| formula | symmetry | case | functional | theoretical minimum direct energy gap [eV] |
|---|---|---|---|---|
| (11-20)-oriented ordered AlAs0.5Sb0.5 surface | P3m1, No. 156 | 6.3 Å thick film | r²SCAN | 1.206 |
| (11-20)-oriented Ba2PCl surface | R-3m, No. 166 | 9.2 Å thick film | HSE06@PBE | 1.866 |